Calculated properties

Ga3Al4P7 [#160], R3m site ordering, fraction of unlike pairs = 43%
functional: PBEsol
formation enthalpy: -0.50 eV/atom

MoWS3Se [#6]
functional: r²SCAN+rVV10
formation enthalpy: -0.95 eV/atom

TiHfSi4 [F222]
functional: PBE
formation enthalpy: -0.51 eV/atom

Nb4N5 [#87]
functional: PET-OMat-S (machine-learned potential)
formation enthalpy: -1.00 eV/atom

SrCaHfTiO6 [#216]
functional: PBE
formation enthalpy: -3.22 eV/atom

WCr7 [#10]
functional: PBEsol
formation enthalpy: 0.07 eV/atom

TaAl5 [#182]
functional: PBE
formation enthalpy: -0.16 eV/atom

BaSn2P2 [I4/mmm]
functional: PW91
formation enthalpy: -0.29 eV/atom